Computed values

At the r2SCAN+rVV10 level, K₃Np₂PuS₆ (C2/m) shows a mean atoms-in-molecules (AIM) charge on K of 0.80 e, a mean atoms-in-molecules (AIM) charge on Np of 1.89 e, a mean atoms-in-molecules (AIM) charge on Pu of 1.78 e and a mean atoms-in-molecules (AIM) charge on S of -1.33 e.
According to r²SCAN, Hf₃Rh₂Sn₃ (P6̄2m) has a ρ × λ (worst axis) of 23.9 ×10⁻¹⁶ Ω m².
According to r²SCAN, Zr₈C₄ON₃ (R3̄m) has a Zr 4d PDOS at EF (states/eV/Zr atom) of 0.34, a C 2p PDOS at EF (states/eV/C atom) of 0.091, an O 2p PDOS at EF (states/eV/O atom) of 0.084 and a N 2p PDOS at EF (states/eV/N atom) of 0.098.
At the r²SCAN level, ThNpS₃ (Pnma) shows an absolute value of the spin moment μS at the Np site (SOC included) of 3.56 Bohr magnetons.
According to r²SCAN, Ag6SeSF2 (P1) has a principal EFG component Vzz at the Se site of 7.51 ×10²¹ V/m², an EFG asymmetry (Se) of 0.80, a principal EFG component Vzz at the S site of -4.88 ×10²¹ V/m², an EFG asymmetry (S) of 0.79, a S quadrupolar coupling constant CQ (absolute value) of 8.18 MHz and a max. NQR freq. (S) of 4.50 MHz.
According to r²SCAN, MgScHf₂N₄ (Imma) has an absorptive part of the interband relative permittivity at 3 eV of 0.65 and an absorptive part of the interband relative permittivity at 5 eV of 3.6.
According to r²SCAN, CuGe3P4 (Pmn21) has a reflectance at a wavelength of 450 nm of 46 %, a reflectance at a wavelength of 550 nm of 42 %, a reflectance at a wavelength of 633 nm of 38 % and a reflectance at a wavelength of 650 nm of 37 %.
According to r²SCAN, Sr2Rh2Ge (C2/c) has a ratio of absorption cross-section to particle volume for a small sphere suspended in water at wavelengths of 400 to 700 nm of 20 μm²/μm³ and a ratio of absorption cross-section to particle volume for a small sphere suspended in water at wavelengths of 700 to 1350 nm of 5.0 μm²/μm³.
At the r2SCAN+rVV10 level, NH₄Zn(HPO₄)(H₂PO₄) (P2₁/c) shows a principal EFG component Vzz at the N site of -0.33 ×10²¹ V/m², an EFG asymmetry (N) of 0.25, a N quadrupolar coupling constant CQ (absolute value) of 0.162 MHz, a max. NQR freq. (N) of 0.131 MHz, a principal EFG component Vzz at the Zn site of 3.34 ×10²¹ V/m² and an EFG asymmetry (Zn) of 0.57.
At the r²SCAN level, Cs₃PtO₄ (I4/mmm) shows a principal EFG component Vzz at the O site of -8.78 ×10²¹ V/m², an EFG asymmetry (O) of 0.06, an O quadrupolar coupling constant CQ (absolute value) of 5.43 MHz and a max. NQR freq. (O) of 1.63 MHz.
At the r²SCAN level, SrRuZn2Ga (P4/mmm) shows a real dielectric function ε1(633 nm) of 8.9 and an imaginary relative permittivity (2nk) at 633 nm of 5.0.
According to r²SCAN, Ge3O4 (Pbam) has a bulk-to-shear modulus ratio of 2.27, a longitudinal speed of sound of 4.87 km/s, a S-wave velocity VS of 2.56 km/s, a mean sound speed of 2.87 km/s, a θ_Debye of 364 K and a lower limit of lattice thermal conductivity of 1.0 W m-1 K-1.
At the r²SCAN level, CaPd₂Au (P4/mmm) shows an absorptive part of the interband relative permittivity at 0.5 eV of 0.08, an absorptive part of the interband relative permittivity at 0.75 eV of 4.5, an absorptive part of the interband relative permittivity at 1 eV of 7.1, an absorptive part of the interband relative permittivity at 1.25 eV of 14, an absorptive part of the interband relative permittivity at 1.5 eV of 19 and an absorptive part of the interband relative permittivity at 2 eV of 19.
According to r²SCAN, ZrNbPd (P4/nmm) has an intraband plasma frequency of 4.15 eV, a Fermi velocity vF (rms) of 4.42 ×10⁵ m/s, a ρ0λ product of 13.1 ×10⁻¹⁶ Ω m², a lowest plasma frequency ωp of 3.92 eV, a plasma frequency along the direction where it is highest of 4.26 eV and a resistivity × MFP along the best axis of 12.4 ×10⁻¹⁶ Ω m².
At the r²SCAN level, double perovskite LiSm₂IrO₆ shows an absolute local spin moment on Ir with SOC included and 4f moments omitted of 0.71 Bohr magnetons.
According to r²SCAN, Bi₆ZrO₁₂ (R3̄) has a net magnetization of 0.10 μB/atom.